We ran DFT (PBEsol) on the Ba-Ti-Bi compound BaTiBi$_3$ (P6$_3$/mmc) and found that its C33 is 64.46 GPa, its C44 is 16.04 GPa, its ν$_{VRH}$ is 0.374, its longitudinal sound velocity v$_l$ (polycrystalline) is 2.676 km/s, its S-wave velocity of the polycrystalline material is 1.199 km/s and its Debye temperature from elastic constants is 129.0 K.
We ran r2SCAN meta-GGA on Ga at the Al position ($\mathrm{Ga_{Al}}$) in strontium aluminum phosphide (SrAl$_2$P$_2$) (P6$_3$/mmc) (1 in 12) and found that its lattice parameter along the a axis is 3.902 Å, its lattice constant c is 17.24 Å, its mean dopant-site bond length (CN = 4) is 2.485 Å and its relative change in volume per atom is -0.151 %.
We ran DFT-LDA on HRhS2 (Pmn21) and found that its volume is 14.9 Å³/atom.
When ordered TiIn$_{0.8}$Ga$_{0.2}$ (P4/mmm) is calculated with vdW-DF3-opt2 (remark: doubtful: it includes the strain energy of another functional's geometry), the E$_{form}$ is -0.24 eV per atom.
When the neutral Cu interstitial ($\mathrm{Cu_{i}}$) in TiMoSeTe$_3$ (P$\bar{1}$) (24-atom cell) is calculated with DFT-LDA (remark: doubtful: the average over energy may be far from the value at the Fermi level itself, and can even change the other way), the N(E) within ~0.4 eV of E$_F$ is 0.564 states/eV per atom.
We ran r2SCAN meta-GGA on Mo at the Ir position ($\mathrm{Mo_{Ir}}$) in strontium iridium oxide (Sr$_5$Ir$_3$O$_{12}$) (P$\bar{6}$2m) (1 in 6) (remark: doubtful: the cells may be in different spin or electronic states, so their differences needn't come from the stated change) and found that its N(E) within ~0.4 eV of E$_F$ is 0.277 states/eV per atom.
When ordered FeAsSb$_{0.25}$P$_{0.75}$ (Cm) is calculated with PET-OMat-S (machine-learned potential), the E$_{form}$ is -0.28 eV per atom.
When the (110) face of Ta-Pd compound TaPd (P4/mmm) (5.9 Å film) is calculated with LDA (VWN), the computed energy band gap is 0.00 eV.
We ran LAK on a neutral P vacancy (site 1 of 2) in B3P2As (P3m1) (24-atom cell, from the pure elements) (remark: doubtful: it includes the strain energy of another functional's geometry) and found that its E$_f$ is 4.88 eV.
We ran PET-MAD-S 1.6 (machine-learned potential) on MgZnSeTe (R3m) and found that its volume is 27.6 Å³/atom.
We ran DFT (PBEsol) on the (110) surface of RhPd5 (P4/mmm) (7.7 Å film) and found that its vacuum work function is 5.24 eV.
We ran HISS on NaCuBrI(11$\bar{2}$0) surface (P3m1) (6.5 Å film) and found that its computed direct gap E$_g$,dir is 4.468 eV.
We ran DFT-LDA on a neutral Sn vacancy (site 1 of 5) in PdAu3Cu3Sn5 (Cm) (36-atom cell, from the pure elements) (remark: doubtful: it includes the strain energy of another functional's geometry) and found that its E$_f$ is 2.08 eV.
We ran BEEF-vdW on Co at the Mn position ($\mathrm{Co_{Mn}}$) in lanthanum manganese platinum silicide (La$_2$MnPt$_4$Si$_3$) (P$\bar{4}$m2) (1 in 4) (remark: not the ground state) and found that its N(E) within ~0.4 eV of E$_F$ is 0.630 states/eV per atom, its DOS spin polarization near E$_F$ is -8.17 %, its net spin magnetic moment per cell is 13.57 Bohr magnetons and its highest spin moment of any atom is 3.651 Bohr magnetons.
When the (010) surface of MgBeSe2 (Cm) (9.6 Å film) is calculated with HISS, the computed energy band gap is 3.98 eV.
When neutral antisite Sc on the Au sublattice ($\mathrm{Sc_{Au}}$) in Sc-Co-Au compound ScCo$_4$Au (F$\bar{4}$3m) (24-atom cell, from the pure elements) is calculated with PET-OMat-S (machine-learned potential), the E$_f$ is -1.08 eV.